amorphous InGaZnO4, Zn atom (neighbours O at 1.97, 2.05, 2.12 and 2.15 Å; H at 1.70 Å; nearest metal Ga at 2.87 Å; 1.7 Å from the defect) at interstitial H (charge -1; as H on metal; nearest metals Zn at 1.7 Å, Ga at 1.9 Å, In at 3.0 Å, In at 3.3 Å and Zn at 3.4 Å) by LAK on r²SCAN geometries (remark: such values missed their lab check; a learned potential made the glass; usually not the lowest form at this charge) -> QCC C_Q for Zn-67 -13.1 MHz, electric field gradient asymmetry parameter 0.69